Within HSEsol, a 2D sheet of InSbS2Se (P21/m, monoclinic) (number of layers: 2) is found to have a calculated min. direct gap of 2.097 eV.
A 2D sheet of MgGa2Te4 (R-3m, rhombohedral) (1L) was studied in HSE06+D3, where its mean nearest-neighbor separation equals 2.626 angstrom, its geometric thickness (center to center of the outermost atoms) equals 10.44 angstrom and its cell parameter a equals 4.217 angstrom.